FeAu4PdSb (No. 123)
functional: DFT (r2SCAN)
remark: not the ground state
cell volume per atom: 18.7 A^3/atom

AgCo2SbTe4 (No. 121)
functional: SevenNet-l3i5 (machine-learned potential)
heat of formation: 0.11 eV atom⁻¹